DFT results

| compound | case | functional | remark | log10 of the uptake rate on WC(0001) over that on HfO2 (250 °C) | log10 of the uptake rate on WC(0001) over that on HfO2 (400 °C) | log10 of the uptake rate on WC(0001) over that on HfO2 (550 °C) |
|---|---|---|---|---|---|---|
| bare WC(0001), ending in W versus amorphous HfO2 with 6.7 OH per nm² | initial uptake of MoO2Cl2 with no inhibitor, precursor at 10 Pa | transition-state theory on optB88-vdW//r2SCAN+rVV10 (no better than guessing on published processes) | r2SCAN+rVV10 missed its lab check on sticking probabilities; first steps on ideal surfaces, not a film's selectivity; one patch of a glass that a learned potential made; this approach missed its lab check on selectivity; uptake on WC(0001) may be too high | 0.0 | 0.0 | 0.1 |